DFT results

[PBEsol (partly with r²SCAN force constants) + T-matrix and Boltzmann transport] 4H-carborundum, tellurium dopant on a carbon site (Te_{C}), defects of charge +2 on quasi-cubic C sites of the 4H lattice, mean over crystal directions, ignoring scattering by free carriers (remark: the same calculation in r2SCAN missed its lab check on dopants that give free carriers; the defect's scattering is probably a little low; from a small supercell, whose images affect the defect strongly): defect density threshold for 10% suppression of κph at T = 300 K = 1e+18 cm⁻³, defect density threshold for 50% suppression of κph at T = 300 K = 3e+19 cm⁻³
[HSE06 (partly with r²SCAN force constants) + T-matrix and Boltzmann transport] diamond (carbon), substitutional cobalt (Co_{C}), charge state +1, free-carrier scattering neglected (remark: the same calculation in r2SCAN missed its lab check on dopants that give free carriers; from a small supercell, whose images affect the defect strongly): defect density threshold for 10% suppression of κph at T = 300 K = 1.6e+18 cm⁻³, defect density threshold for 50% suppression of κph at T = 300 K = 2.5e+19 cm⁻³
[r²SCAN + T-matrix and Boltzmann transport] rhombohedral IGZO (R3m), zirconium dopant on a gallium site (Zr_{Ga}), ordered cell, q = +1, no phonon-electron scattering, isotropic average (remark: this method missed its lab check on dopants that give free carriers; the defect's scattering is probably a little low; the real, disordered material conducts heat much less well): defect density threshold for 10% suppression of κph at T = 300 K = 2.2e+20 cm⁻³
[PBEsol (partly with r²SCAN force constants) + T-matrix and Boltzmann transport] zinc-blende GeSi (F-43m), interstitial H, ordered model, charge -1, no free-carrier scattering (remark: the same calculation in r2SCAN missed its lab check on dopants that give free carriers; from a small supercell, whose images affect the defect strongly; the real, disordered material conducts heat much less well): defect density threshold for 10% suppression of κph at T = 300 K = 1.4e+19 cm⁻³, defect density threshold for 50% suppression of κph at T = 300 K = 2.2e+20 cm⁻³
[r²SCAN + T-matrix and Boltzmann transport] zinc-blende gallium monoarsenide (F-43m), tin dopant on an arsenic site (Sn_{As}), charge state -1, free-carrier scattering neglected (remark: this method missed its lab check on dopants that give free carriers; the defect's scattering is probably a little low): defect density threshold for 10% suppression of κph at T = 300 K = 2.3e+19 cm⁻³, defect density threshold for 50% suppression of κph at T = 300 K = 4.7e+20 cm⁻³